{"compound": "rhombohedral LuSc₃O₆", "space_group": "R3", "method": "r2SCAN+rVV10", "mean atomic volume [Å³/atom]": 12.0}
{"compound": "Sn3SbO4F3", "space_group": "R3", "method": "DFT-PBEsol", "θ_D from elastic constants [K]": 147.1}
{"compound": "tetragonal ZrNb₃C₄", "space_group": "I4/mmm", "method": "DFT (r2SCAN)", "basal-plane ρ_e-ph at 300 K [uOhm cm]": 27.99, "ρ_ph(300 K) along c [uOhm cm]": 36.12, "electron-phonon coupling parameter": 0.937, "electron mean free path λ (300 K) [nm]": 3.250}
{"compound": "orthorhombic Rb₂K₂SeS", "space_group": "Pmn2₁", "system": "biaxially strained by +0.5% in the (010) plane", "method": "DFT-PBEsol", "E(ε) − E(0) [meV per atom]": 0.193, "half-trace of the in-plane stress tensor (compression negative) [GPa]": 0.184}
{"compound": "IrPSe", "space_group": "P213", "method": "OFR2", "CBM effective mass [mₑ]": 0.62}
{"compound": "tetragonal LuNi₂B₂C", "space_group": "I4/mmm", "system": "+1.5% axial strain in the [001] direction", "method": "hybrid DFT (HSE06)", "electronic density of states near the Fermi level (within about 0.2 eV) [states/eV per atom]": 0.416, "E(ε) − E(0) [meV per atom]": 1.281, "applied uniaxial stress (σ > 0 for tension) [GPa]": 3.272}
{"compound": "tetragonal Zr₆Zn₄InSn", "space_group": "I4/mmm", "method": "rev-vdW-DF2", "electronic density of states near the Fermi level (within about 0.4 eV) [states/eV per atom]": 0.756}
{"compound": "orthorhombic Mg₂GaPN₄", "space_group": "Pmn2₁", "method": "DFT (LDA)", "mean atomic volume [Å³/atom]": 10.9}
{"compound": "rhombohedral CsCO₃", "space_group": "R-3c", "method": "DFT (r2SCAN)", "lattice parameter along the a axis [Å]": 6.015, "ρ [g/cc]": 2.717, "mean nearest-neighbour distance [Å]": 1.638}
{"compound": "Sc2PdAg", "space_group": "Fm-3m", "method": "DFT-PBEsol", "remark": "without LO-TO splitting", "highest optical phonon frequency at Γ [cm-1]": 229}
{"compound": "tetragonal V₃W₂Al", "space_group": "P4/mmm", "method": "HISS", "calculated E_gap [eV]": 0.00}
{"compound": "rhombohedral Ga₅PBi₂Sb₂", "space_group": "R3m", "method": "hybrid DFT (HSE06)", "remark": "doubtful: it includes the strain energy of another functional's geometry", "ΔH_f [eV atom⁻¹]": -0.14}
{"compound": "orthorhombic Sc₄As₃S", "space_group": "Cmmm", "method": "DFT-PBEsol", "θ_D from elastic constants [K]": 450.4}
{"compound": "monoclinic Rb₂PdF₂IBr", "space_group": "Pm", "method": "DFT (r2SCAN)", "max. Γ phonon freq. (computed cell) [cm-1]": 411.4, "ΔE_mix vs. Pmm2 Rb₂PdF₂Br₂ and Pmm2 Rb₂PdF₂I₂ [meV per atom]": -3.015}
{"compound": "tetragonal YScO₂H₂", "space_group": "P-4m2", "method": "DFT (r2SCAN)", "calculated E_gap [eV]": 3.46}
{"compound": "tetragonal ZnFeSe₂", "space_group": "P-4m2", "method": "r2SCAN+rVV10", "remark": "not the ground state", "ΔH_f [eV atom⁻¹]": -0.37}
{"compound": "Ba2Sc2O5", "space_group": "P4/mmm", "method": "hybrid DFT (HSE06)", "calculated E_gap [eV]": 2.96}
{"compound": "monoclinic Pb₄SSe₂Te", "space_group": "P2/m", "system": "(001) plane strained biaxially by +1.6%, remaining dimensions unchanged", "method": "PET-OMat-S (machine-learned potential)", "remark": "without LO-TO splitting", "highest optical phonon frequency at Γ [cm-1]": 148}
{"compound": "cubic In₃Ga", "space_group": "Pm-3m", "method": "PET-OMat-S (machine-learned potential)", "remark": "without LO-TO splitting", "highest optical phonon frequency at Γ [cm-1]": 107}
{"compound": "rhombohedral alite (Ca₃SiO₅)", "system": "under uniaxial strain of +1% in the [0001] direction, other dimensions fixed", "method": "DFT-PBEsol", "lowest optical-branch frequency at the BZ center (negative for an imaginary mode) [cm-1]": 75.00, "⟨ε_∞⟩": 3.271, "long-wavelength index of refraction (isotropic average)": 1.809, "optical birefringence (extraordinary minus ordinary)": 0.004, "experimental value": "unstrained Ca3SiO5 (hatrurite, R3m): refractive index = 1.723 (at 589 nm, in the basal plane), size of the birefringence = 0.006 (at 589 nm, approximate value, natural mineral)"}
{"compound": "cubic CaWF₆", "space_group": "Fm-3m", "method": "DFT (r2SCAN)", "remark": "doubtful", "lowest optical-branch frequency at the BZ center (negative for an imaginary mode) [cm-1]": 29.13}
{"compound": "rhombohedral NaLi₂MoF₆", "space_group": "R-3", "system": "+3% axial strain in the [0001] direction", "method": "hybrid DFT (HSE06)", "highest spin moment of any atom [μB]": 2.016, "E(ε) − E(0) [meV per atom]": 2.691, "applied uniaxial stress (σ > 0 for tension) [GPa]": 2.418}
{"compound": "rhombohedral BaSr₂Sc₄O₉", "space_group": "R-3m", "method": "hybrid DFT (HSE06)", "ΔH_f [eV atom⁻¹]": -3.36}
{"compound": "monoclinic SnPbF₂Br₂", "space_group": "Pm", "method": "rVV10", "max. Γ phonon freq. (computed cell) [cm-1]": 326.6, "ΔE_mix vs. P21/m SnFBr and P21/m PbFBr [meV per atom]": -2.518}
{"compound": "trigonal Cd₆S₃Se₂Te", "space_group": "P31m", "method": "DFT (r2SCAN)", "m_h* (harmonic average over directions) [mₑ]": 0.312}
{"compound": "orthorhombic HgZn₃S₂Se₂", "space_group": "Amm2", "method": "evGW0@PBEsol", "calculated E_gap [eV]": 1.44}
{"compound": "tetragonal SrIrGa₃", "space_group": "I4mm", "method": "hybrid DFT (HSE06)", "calculated E_gap [eV]": 0.00}
{"compound": "monoclinic AgMnO₂", "space_group": "C2/m", "system": "(100) plane strained biaxially by +2%, remaining dimensions unchanged", "method": "mBEEF", "remark": "not the ground state", "magnetization M [μ_B/atom]": 1.00}
{"compound": "tetragonal CaNi₂Ge₂", "space_group": "I4/mmm", "method": "TM", "ΔH_f [eV atom⁻¹]": -0.57}
{"compound": "tetragonal CaCo₂SiGe", "space_group": "I4mm", "method": "hybrid DFT (HSE06)", "mean atomic volume [Å³/atom]": 15.2}
{"compound": "hexagonal TiRhGe", "space_group": "P-62m", "method": "PET-MAD-S 1.6 (machine-learned potential)", "elastic constant C44 [GPa]": 63.21, "Poisson's ratio (Hill)": 0.336, "isotropic aggregate V_P [km s⁻¹]": 5.526, "shear sound speed (polycrystalline) [km s⁻¹]": 2.748, "θ_D from elastic constants [K]": 371.6}
{"compound": "HfSi2GeO8", "space_group": "Cmmm", "method": "DFT (r2SCAN)", "ΔH_f [eV atom⁻¹]": -2.75}